Computed values

formula  case  method  remark  result
clean (10-10) surface of AlN  Cl atom (bonded to Al of the surface) of reacted Cl2 (split into Cl (on Al) and Cl (on N)), coverage 1.08 per nm²  PBEsol ΔSCF on r²SCAN+rVV10 geometries  its lab check passed, but had no case like this; other products may be lower  Cl 2p3/2 binding energy (referenced to the vacuum level of the adsorbate-free surface, calibrated to one measured line) 203.54 eV
OH-terminated m-HfO2(001) (7.6 bridging OH nm⁻²)  Cl atom (in Cl5Si2; bonded to Si, and to Hf of the surface; accepting an H bond from O) of the adsorbed product of the step O-H* + Si2Cl6 → O-Si(SiCl3)Cl2* + HCl (SiCl3 = trichlorosilyl), coverage 0.95 per nm²  PBEsol ΔSCF on r²SCAN+rVV10 geometries  its lab check passed, but had no case like this; the product may have lower forms  Cl 2p3/2 binding energy (referenced to the vacuum level of the adsorbate-free surface, calibrated to one measured line) 203.93 eV
α-cristobalite SiO2 (101) with a trimethylsiloxy grafting density of 2.4 nm⁻² and a surface OH density of 2.4 nm⁻²  Cl atom (in Cl2OS; bonded to S; Cl-S 2.43 Å) of reacted SOCl2 (turned into CH3Cl2OS (with CH3 from the slab, on Si)), coverage 0.61 per nm²  HSE06 ΔSCF on r²SCAN+rVV10 geometries  its lab check passed, but had no case like this; one of several forms of this termination; other products may be lower  Cl 2p3/2 binding energy (referenced to the vacuum level of the adsorbate-free surface, calibrated to one measured line) 201.91 eV
clean (111) surface of copper  Cl atom (bonded to 3 Cu of the surface) of the adsorbed product of the step BCl3 → BCl2* + Cl*, coverage 1.14 per nm²  r²SCAN ΔSCF on r²SCAN+rVV10 geometries  its lab check passed, but had no case like this; the product may have lower forms  Cl 2p3/2 binding energy (referenced to the Fermi level, calibrated to one measured line) 198.36 eV
W(110), with half a layer of O in threefold hollows (2×1)  Cl atom (in Cl3Hf; bonded to Hf, and to 2 W of the surface) of the adsorbed product of the step HfCl4 → HfCl3* + Cl*, coverage 0.88 per nm²  RPBE ΔSCF on r²SCAN+rVV10 geometries  its lab check passed, but had no case like this; the product may have lower forms  Cl 2p3/2 binding energy (referenced to the Fermi level, calibrated to one measured line) 198.98 eV